[r2SCAN] Li₃PaTi₄O₁₂ (space group No. 204): r2SCAN band gap before spin-orbit correction = 1.99 eV
[r2SCAN] SrRh₂P₂ (space group No. 154): r2SCAN band gap before spin-orbit correction = 0.18 eV
[r2SCAN] MgThN2 (space group Pnma): r2SCAN band gap before spin-orbit correction = 0.76 eV
[r2SCAN] SrP₅ (space group No. 4): r2SCAN band gap before spin-orbit correction = 0.72 eV
[r2SCAN] rock-salt LaN: r2SCAN band gap before spin-orbit correction = 0.20 eV
[r2SCAN] Li₂AgSbS₄ (space group No. 82): r2SCAN band gap before spin-orbit correction = 1.75 eV
[r2SCAN] TiAsO₄ (space group No. 8): r2SCAN band gap before spin-orbit correction = 3.06 eV
[r2SCAN] Tl₂Pt₂O₇ (space group No. 227): r2SCAN band gap before spin-orbit correction = 1.06 eV
[r2SCAN] C₁₂H₂₂Br₂MgN₁₀O₆ (space group No. 2): r2SCAN band gap before spin-orbit correction = 3.07 eV
[r2SCAN] Sr₂ZnO₃ (space group No. 62): r2SCAN band gap before spin-orbit correction = 3.29 eV
[r2SCAN] orthorhombic BaCeO₃ (space group No. 62): r2SCAN band gap before spin-orbit correction = 2.51 eV [measured: band gap 3.2 eV (perovskite)]
[r2SCAN] KNbF6 (space group P42/mcm): r2SCAN band gap before spin-orbit correction = 6.12 eV
[r2SCAN] Sc2AlF9 (space group P-3m1): r2SCAN band gap before spin-orbit correction = 7.14 eV
[r2SCAN] Sr4N2S (space group Cmcm): r2SCAN band gap before spin-orbit correction = 0.86 eV
[r2SCAN] CaY₂Te₂Se₂ (space group No. 10): r2SCAN band gap before spin-orbit correction = 1.36 eV
[r2SCAN] Ba₃La₂Ti₂Nb₂O₁₅ (space group No. 164): r2SCAN band gap before spin-orbit correction = 2.95 eV